{"formula": "trigonal La₂TeS₂", "sg": "P-3m1", "xc": "r²SCAN+rVV10", "crystal density [g/cm³]": 5.18, "energy above the convex hull of competing phases [meV per atom]": -23, "cohesive energy (E_coh) [eV atom⁻¹]": 5.77}